* pristine (100) surface of TiN, RuO4 adsorbed on a full inhibitor layer of butanethiol (bound by BuSH → C4H9S* + ½ H2; 5.6 per nm²), less one molecule per cell,, 1.78 nm² cell, gas at 10 Pa: transition-state theory on rev-vdW-DF2//r2SCAN+rVV10 (remark: not checked against measurements; its electronic state is in doubt; the adsorbed precursor is ionized, so this holds only at about one per cell; the reference layer relaxed to a lower form; with estimated vibrations) base-10 logarithm of the equilibrium fractional coverage of the intact adsorbate at 250 °C, without reactions -5.6